crystal & space group & case & method & result \\
\hline
CoSi2 & Fm-3m & Ir diffusing by the vacancy mechanism, starting from Ir_Si + V_Si, lowest-energy pair with Ir moved to the Co site & r2SCAN & QTAIM (Bader) net atomic charge of Ir at the saddle point -0.62 e; transition-state iridium magnetic moment 0 Bohr magnetons; defect relaxation volume in the saddle-point configuration 1.6 Å³; d_min(Ir-Co) at the TS 2.33 Å; d_min(Ir-Si) at the TS 2.63 Å \\
PtAl2 & Fm-3m & Ir diffusing by the vacancy mechanism, on the Al sublattice, in a pair with one Al vacancy & r2SCAN & Bader charge of Ir in the lowest-energy configuration -1.90 e; magnetic moment of Ir in the lowest-energy state 0 Bohr magnetons; relaxation volume Ω_rel of the lowest-energy state -10.1 Å³; shortest Ir-Al distance in the lowest-energy state 2.57 Å; shortest Ir-Pt distance in the lowest-energy state 2.89 Å \\
NbSi2 & P6222 & interstitial Ir (Ir_i) diffusion & r2SCAN & QTAIM (Bader) net atomic charge of Ir at the saddle point -1.92 e; transition-state iridium magnetic moment 0 Bohr magnetons; defect relaxation volume in the saddle-point configuration 20.7 Å³; d_min(Ir-Si) at the TS 2.23 Å; d_min(Ir-Nb) at the TS 2.59 Å \\